Formula; Case; Functional; Mean total outer-water charge ⟨Q_IAO⟩ [e]
aqueous [Hg(OH)3]⁻ ion; T-shaped, singlet; ωB97M-V/SMD//B3LYP-D4 with 12 explicit outer waters; -0.54
aqueous C6H16NO3⁺; "singlet, protonated at alcohol O ×3 and amine N; ligand, in any protonation state: triethanolamine"; ωB97M-V/SMD//B3LYP-D4 with 12 explicit outer waters; 0.02
H2SO3(aq); "singlet, protonated at O ×2; ligand, in any protonation state: sulfite"; ωB97M-V/SMD//B3LYP-D4 with 12 explicit outer waters; 0.18
aqueous C4H3O4⁻; "singlet, protonated at carboxyl O; ligand, in any protonation state: maleate"; ωB97M-V/SMD//B3LYP-D4 with 12 explicit outer waters; -0.25
aqueous CH3N4⁺; "singlet, protonated at ring N ×2; ligand, in any protonation state: tetrazolate"; ωB97M-V/SMD//B3LYP-D4 with 12 explicit outer waters; 0.29
C3H5N2⁺ cation in water; "singlet, protonated at ring N ×2; ligand, in any protonation state: imidazole"; ωB97M-V/SMD//B3LYP-D4 with 12 explicit outer waters; 0.16
aqueous [Y(OH)4(H2O)2]⁻ ion; geometry: octahedral, multiplicity: 1; ωB97M-V/SMD//B3LYP-D4 with 12 explicit outer waters; -0.50
aqueous [La(OH)2(H2O)6]⁺; square antiprismatic, singlet; ωB97M-V/SMD//B3LYP-D4 with 12 explicit outer waters; -0.01
aqueous [Pt(OH)3(H2O)]⁻ ion; square-planar coordination, spin singlet; ωB97M-V/SMD//B3LYP-D4 with 12 explicit outer waters; -0.36
aqueous [Cu(OH)4]⁻ ion; square-planar coordination, spin singlet; ωB97M-V/SMD//B3LYP-D4 with 12 explicit outer waters; -0.44
aqueous-phase [NbO(OH)3(H2O)2]; geometry: octahedral, multiplicity: 1; ωB97M-V/SMD//B3LYP-D4 with 12 explicit outer waters; 0.10
aqueous-phase [SeO(OH)2]; trigonal pyramid, spin singlet; ωB97M-V/SMD//B3LYP-D4 with 12 explicit outer waters; 0.07